r2SCAN with spin-orbit coupling run on LiMg2Cd2AlTe6 (C222, orthorhombic) finished: linear spin-splitting coefficient at the conduction band minimum (r2SCAN) = 0.15 eV Å, r2SCAN Rashba fraction of the CBM spin texture = 0.00 %, uniaxial spin fraction at the CB edge (r2SCAN) = 58 %, overall uniaxial spin fraction at the conduction band minimum in r²SCAN = 58 %, valley splitting energy at the top of the valence band with the r2SCAN meta-GGA = 0.000 meV
r2SCAN with spin-orbit coupling run on MgZn2Te3 (I-4m2) finished: linear spin-splitting coefficient at the conduction band minimum (r2SCAN) = 0.06 eV Å, r2SCAN Rashba fraction of the CBM spin texture = 0.00 %, uniaxial spin fraction at the CB edge (r2SCAN) = 50 %, overall uniaxial spin fraction at the conduction band minimum in r²SCAN = 50 %, valley splitting energy at the top of the valence band with the r2SCAN meta-GGA = 0.000 meV